Computed values

Compound  System  Functional  Remark  ΔE_uptake of the ligand [eV]
surface-fluorinated β-Ga2O3(010), 11.6 F nm⁻²  reaction Ga* + NMe3(g) → Ga(NMe3)* at a top Ga atom (originally bonded to 3 F and 2 O), in-plane supercell area: 1.37 nm2  HSE06-D3(BJ)//r2SCAN+rVV10  not checked against measurements; the surface is metastable, as it has a lower form  -1.78
α-AlF3(01-12) at the pentacoordinated surface site  reaction Al(hfac)* + F* + Hhfac(g) → Al(hfac)2* + HF(g) at a top Al atom (originally bonded to 5 F), in-plane supercell area: 1.92 nm2  r2SCAN+rVV10  not checked against measurements; a state may be metastable  0.89
Cl-terminated m-HfO2(-111) (9.2 Cl nm⁻²)  reaction Hf(HCOO)* + Cl* + HCOOH(g) → Hf(HCOO)2* + HCl(g) at a top Hf atom (originally bonded to 4 O and 3 Cl), in-plane supercell area: 1.31 nm2  rev-vdW-DF2//r2SCAN+rVV10  not checked against measurements; a state may be metastable; includes the strain of a crowded layer; may include a rearrangement of the surface  -0.77
fluorinated α-Al2O3 (0001) surface with an F coverage of 15.3 nm⁻²  reaction Al* + en(g) → Al(en)* (en = ethylenediamine) at a top Al atom (originally bonded to 3 O and 3 F), in-plane supercell area: 1.37 nm2  RPBE//r2SCAN+rVV10  not checked against measurements  0.02
amorphous HfF4  reaction HfBr* + F* + HBr(g) → HfBr2* + HF(g) at a top Hf atom (originally bonded to 6 F), in-plane supercell area: 1.39 nm2  r2SCAN+rVV10  not checked against measurements; one site of one small amorphous model  0.27
(100)-oriented HfF4 surface  reaction Hf(OCH3)3* + F* + CH3OH(g) → Hf(OCH3)4* + HF(g) at a top Hf atom (originally bonded to 6 F), in-plane supercell area: 1.52 nm2  rev-vdW-DF2//r2SCAN+rVV10  not checked against measurements; a state may be metastable  0.56